Calculated properties

At the PBEsol on HSE06 geometries level, the Si–H complex (Si_Al–H_i) in alpha-aluminum oxide (spin-1/2 center with charge -1 and roughly C3 symmetry) shows a total spin population on the Al atoms of 0.04 electrons, a total spin population on the H atoms of 0.01 electrons, a total spin population on the O atoms of 0.44 electrons and a total spin population on the Si atoms of 0.52 electrons.
At the r2SCAN on HSE06 geometries level, the C–vacancy complex (C_N–V_N) in wurtzite aluminum nitride (spin-1/2 center with charge +1, near-Cs symmetry) shows a total spin population on the Al atoms of 0.63 electrons, a total spin population on the C atoms of 0.13 electrons and a total spin population on the N atoms of 0.24 electrons.